Calculations on a neutral Sc-on-Pd antisite in ScPdGa5 [P4/mmm] (28-atom cell, from the pure elements) with r2SCAN+rVV10 yield a formation energy of 2.11 eV.
With r2SCAN+D3(BJ), we obtain for a neutral Y vacancy (site 1 of 2) in Y4SnC2Bi [P-6m2] (32-atom cell, from the pure elements) (remark: doubtful) a formation energy of 5.02 eV.
With DFT-HSE06, we obtain for a neutral Zn vacancy in RhCoZnAl [F-43m] (32-atom cell, from the pure elements) (remark: doubtful: it includes the strain energy of another functional's geometry) a formation energy of 2.90 eV.
Calculations on a neutral Mn vacancy in TiV2Mn [Immm] (36-atom cell, from the pure elements) with r2SCAN+rVV10 yield a formation energy of 2.37 eV.
Calculations on a neutral vacant F site (site 2 of 3) in PtInF6 [P-1] (32-atom supercell, referenced to the pure elements) with PET-MAD-S 1.6 (machine-learned potential) yield a formation energy of 2.04 eV.
With PET-OMat-S (machine-learned potential), we obtain for a neutral Cu-on-Au antisite (site 1 of 5) in MnAu12Cu3 [P4/mmm] (32-atom cell, from the pure elements) a formation energy of 0.13 eV.
Calculations on a neutral Ti interstitial in TiPt4S4Se6 [P3m1] (45-atom supercell, referenced to the pure elements) with r2SCAN+D3(BJ) yield a formation energy of -1.74 eV.
Calculations on a neutral vacant Bi site in MgPt6Bi [P4/mmm] (32-atom supercell, referenced to the pure elements) with DFT-HSE06 (remark: doubtful: it includes the strain energy of another functional's geometry) yield a formation energy of 2.36 eV.
Calculations on a neutral As interstitial in La8As3PS4 [R-3m] (32-atom supercell, referenced to the pure elements) with DFT-PBEsol (remark: doubtful: a label or description may not fit the structure that was computed) yield a formation energy of 1.77 eV.
Calculations on the neutral C interstitial in Ca6Pd2Ge [P31m] (27-atom supercell, referenced to the pure elements) with DFT-HSE06 (remark: doubtful: it includes the strain energy of another functional's geometry) yield a formation energy of 1.15 eV.
With PET-MAD-S 1.6 (machine-learned potential), we obtain for a neutral B interstitial in ScTi2Pt9 [P4/mmm] (24-atom cell, from the pure elements) a formation energy of 0.70 eV.
Calculations on a neutral vanadium-on-P antisite defect in a sheet of VPO5 (vanadyl phosphate) (28-atom supercell, referenced to the pure elements) with DFT-HSE06 (remark: doubtful) yield a formation energy of 0.12 eV.
With DFT-r2SCAN, we obtain for a neutral vacant Al site in La5GaAl2 [I4/mcm] (32-atom supercell, referenced to the pure elements) a formation energy of 1.59 eV.
With DFT-r2SCAN, we obtain for a neutral In-on-Au antisite defect (site 4 of 5) in Au5In6Sb4 [P1] (30-atom supercell, referenced to the pure elements) a formation energy of 0.68 eV.
Calculations on a neutral vacant Ca site in BaCaMgAu2 [I-4m2] (25-atom supercell, referenced to the pure elements) with r2SCAN+SOC (remark: doubtful: it includes the strain energy of another functional's geometry) yield a formation energy of 1.26 eV.
Calculations on a neutral Mg-on-Cu antisite defect (next to 4 Cu, 4 Mg and 4 Pd) in Mg2Pd3Cu3 [Pmmm] (32-atom supercell, referenced to the pure elements) with DFT-HSE06 (remark: doubtful: it includes the strain energy of another functional's geometry) yield a formation energy of -0.11 eV.
Calculations on a neutral Pb-on-Se antisite in MgPbSSe [P-6m2] (32-atom cell, from the pure elements) with DFT-HSE06 (remark: doubtful: it includes the strain energy of another functional's geometry) yield a formation energy of 3.58 eV.
Calculations on a neutral Se-on-Te antisite defect (site 1 of 3) in Pt3SSe2Te3 [Cm] (27-atom supercell, referenced to the pure elements) with PET-OMAD-S (machine-learned potential) (remark: doubtful: it includes the strain energy of another functional's geometry) yield a formation energy of -0.03 eV.
Calculations on the neutral H interstitial in ZrTi2MoN2 [P2/m] (24-atom supercell, referenced to the pure elements) with r2SCAN+SOC yield a formation energy of -0.40 eV.
With WC, we obtain for a neutral S interstitial in LaSF (lanthanum fluorosulfide) [P6_3/mmc] (24-atom supercell, referenced to the pure elements) a formation energy of 1.73 eV.
With DFT-r2SCAN, we obtain for a neutral vacant Pt site (site 4 of 5) in WRhPt14 [P4/mmm] (32-atom supercell, referenced to the pure elements) a formation energy of 0.89 eV.
Calculations on a neutral vacant Te site (site 2 of 8) in WTiMo2Te8 [P1] (24-atom supercell, referenced to the pure elements) with DFT-HSE06 (remark: doubtful: it includes the strain energy of another functional's geometry) yield a formation energy of 1.39 eV.
With r2SCAN+SOC, we obtain for a neutral vacant N site (site 1 of 3) in WMo5N3 [P3m1] (36-atom supercell, referenced to the pure elements) (remark: doubtful: it includes the strain energy of another functional's geometry) a formation energy of 1.58 eV.
Calculations on a neutral vacant Ni site (site 3 of 4) in Fe4CoNi7 [P-1] (24-atom supercell, referenced to the pure elements) with DFT-r2SCAN yield a formation energy of 1.88 eV.